First-principles data

[PBEsol] CdSnSe2 [P-1, No. 2], neutral interstitial H atom, 24-atom cell, from the pure elements: defect formation energy = 1.23 eV
[r2SCAN] BaAcO2I [I4mm, No. 107]: volume = 27.4 Å³ per atom
[HSE06] CsPSSe2 (110) surface [Immm, No. 71], 5.7 Å film: calculated smallest direct gap = 2.729 eV
[vdW-DF3-opt2] VMoO5 [Cm, No. 8]: density of states within about 0.4 eV of the Fermi level = 0.250 states/eV per atom
[r2SCAN] ordered Cd0.25Zn0.75Se0.5Te0.5 [Amm2, No. 38], Bi replacing Te (next to 2 Cd and 2 Zn), 1 in 8: lattice constant a = 4.166 Å, lattice constant b = 8.598 Å, lattice constant c = 12.13 Å, mean distance from the doped site to its 4 nearest neighbours = 2.732 Å, change in volume per atom = 0.205 %
[r2SCAN] AsTe2 [C2/m, No. 12]: lattice constant a = 16.34 Å, lattice constant b = 4.171 Å, lattice constant c = 6.271 Å, density = 5.518 g/cm³, mean distance to the nearest neighbour = 2.650 Å, β of the conventional cell = 111.6 °
[HSE06] ordered PbS0.25Se0.75 [Pmm2, No. 25], In replacing Pb (site 3 of 3), 12.5% In: calculated gap between filled and empty levels = 0.000 eV
[MS-PBEl] MgAg2SiS4 [I-42m, No. 121], Bi replacing Si, 1 in 4 (remark: doubtful: it includes the strain energy of another functional's geometry): substitution energy = 2.61 eV
[SevenNet-0 (machine-learned potential)] Ta3V2Mo3 [Immm]: lowest optical phonon at the zone centre (negative if imaginary) = 58.85 cm⁻¹
[r2SCAN] FePd2Ni6 (001) surface [C2/m, No. 12], 10.8 Å film: surface energy = 2.00 J/m²
[r2SCAN] SnZnSe2 [P6_3mc, No. 186], two-dimensional structure, 1 layer (remark: doubtful): electron affinity = 4.90 eV
[r²SCAN+SOC] half-Heusler ZrRuSb (110) surface, 6.6 Å film: density of states within about 0.2 eV of the Fermi level = 1.018 states/eV per atom